{"compound": "Ce3AlC", "space_group": "Pm-3m", "system": "(111) surface, ending in half a plane of C over Ce3Al", "method": "DFT (r2SCAN)", "outer atoms move out from slab middle (C) [Å]": -0.60}
{"compound": "(001)-oriented UNCl surface", "space_group": "P4/nmm", "system": "outermost layer Cl, subsurface U", "method": "DFT (r2SCAN)", "outer atoms move out from slab middle (Cl) [Å]": 0.07}
{"compound": "(102)-oriented Mg2CdZnSe4 surface", "space_group": "I-42m", "system": "outermost layer Mg2CdZnSe4, subsurface Mg2CdZnSe4", "method": "r2SCAN+rVV10", "outer atoms move out from slab middle (Se) [Å]": 0.16, "outer atoms move out from slab middle (Mg) [Å]": -0.43, "outer atoms move out from slab middle (Cd) [Å]": -0.47, "outer atoms move out from slab middle (Zn) [Å]": -0.51}
{"compound": "(001)-oriented CaRuO4 surface", "space_group": "Pbcn", "system": "outermost layer O, subsurface O", "method": "DFT (r2SCAN)", "outer atoms move out from slab middle (O) [Å]": -0.20}
{"compound": "(10-11)-oriented ilmenite-type ZnSiO3 surface", "system": "outermost layer O, subsurface Si", "method": "DFT (r2SCAN)", "outer atoms move out from slab middle (O) [Å]": 0.19}
{"compound": "(100)-oriented δ1-LiZnPO4 surface", "system": "outermost layer LiZnO2, subsurface O", "method": "DFT (r2SCAN)", "outer atoms move out from slab middle (Zn) [Å]": -0.46, "outer atoms move out from slab middle (Li) [Å]": -0.10}
{"compound": "(100)-oriented YMoC2 surface", "space_group": "Pnma", "system": "outermost layer C, subsurface C and YMo", "method": "DFT (r2SCAN)", "outer atoms move out from slab middle (C) [Å]": -1.73}
{"compound": "(100)-oriented BaTeF6 surface", "space_group": "Fdd2", "system": "outermost layer F, subsurface F and Ba", "method": "DFT (r2SCAN)", "outer atoms move out from slab middle (F) [Å]": -0.12}
{"compound": "(101)-oriented Sc2Co surface", "space_group": "I4/mcm", "system": "outermost layer a half layer of Co, subsurface Sc", "method": "DFT (r2SCAN)", "outer atoms move out from slab middle (Co) [Å]": -1.28}
{"compound": "(010)-oriented NiBi surface", "space_group": "Cmcm", "system": "outermost layer Bi, subsurface Ni", "method": "DFT (r2SCAN)", "outer atoms move out from slab middle (Bi) [Å]": 0.05}
{"compound": "RhGa3", "space_group": "P42/mnm", "system": "(111) surface, ending in half a plane of Ga over Ga", "method": "DFT (r2SCAN)", "outer atoms move out from slab middle (Ga) [Å]": -0.41}
{"compound": "(10-11)-oriented C14 YOs2 surface", "system": "outermost layer a half layer of Os, subsurface YOs", "method": "DFT (r2SCAN)", "outer atoms move out from slab middle (Os) [Å]": -0.34}
{"compound": "(101)-oriented TiAu surface", "space_group": "P4/mmm", "system": "outermost layer TiAu, subsurface TiAu", "method": "DFT (r2SCAN)", "outer atoms move out from slab middle (Au) [Å]": -0.02, "outer atoms move out from slab middle (Ti) [Å]": -0.10}
{"compound": "(100)-oriented X1-Lu2SiO5 surface", "system": "outermost layer O, subsurface LuO", "method": "DFT (r2SCAN)", "outer atoms move out from slab middle (O) [Å]": -0.15}
{"compound": "(100)-oriented DyScSb surface", "space_group": "P4/nmm", "system": "outermost layer DyScSb, subsurface DyScSb", "method": "r2SCAN+rVV10", "outer atoms move out from slab middle (Dy) [Å]": -0.03, "outer atoms move out from slab middle (Sc) [Å]": 0.08, "outer atoms move out from slab middle (Sb) [Å]": -0.01}
{"compound": "(010)-oriented Ca3Cu4Al2 surface", "space_group": "C2/m", "system": "outermost layer Ca3Cu4Al2, subsurface Ca3Cu4Al2", "method": "DFT (r2SCAN)", "outer atoms move out from slab middle (Al) [Å]": -0.08, "outer atoms move out from slab middle (Cu) [Å]": -0.18}
{"compound": "(100)-oriented Ga2Si2O7 surface", "space_group": "P21/c", "system": "outermost layer O, subsurface Ga, O and Si", "method": "DFT (r2SCAN)", "outer atoms move out from slab middle (O) [Å]": 0.16}
{"compound": "KP", "space_group": "P212121", "system": "(011) surface, ending in K over K and K", "method": "r2SCAN+rVV10", "outer atoms move out from slab middle (K) [Å]": -0.03}
{"compound": "(001)-oriented CsGaTe2 surface", "space_group": "C2/c", "system": "outermost layer 2 Te, subsurface Cs", "method": "r2SCAN+rVV10", "outer atoms move out from slab middle (Te) [Å]": 0.06}
{"compound": "Na2S2O7", "space_group": "P-1", "system": "(100) surface, ending in half a plane of O over half a plane of O and O", "method": "DFT (r2SCAN)", "outer atoms move out from slab middle (O) [Å]": 0.06}
{"compound": "(20-1)-oriented Y2SnTe4 surface", "space_group": "C2/m", "system": "outermost layer Te, subsurface Y", "method": "r2SCAN+rVV10", "outer atoms move out from slab middle (Te) [Å]": 0.15}
{"compound": "parawollastonite (CaSiO3)", "space_group": "P21/c", "system": "(10-2) surface, ending in O (out of Ca2O) over 2 Ca (out of Ca2O) and O", "method": "DFT (r2SCAN)", "outer atoms move out from slab middle (O) [Å]": -0.12}
{"compound": "(101)-oriented Zr5Si2Te surface", "space_group": "I4/mcm", "system": "outermost layer a half layer of Zr, subsurface Zr and Si", "method": "DFT (r2SCAN)", "outer atoms move out from slab middle (Zr) [Å]": -0.12}
{"compound": "(011)-oriented NbCo2B surface", "space_group": "P21/c", "system": "outermost layer Co, subsurface B", "method": "DFT (r2SCAN)", "outer atoms move out from slab middle (Co) [Å]": -0.13}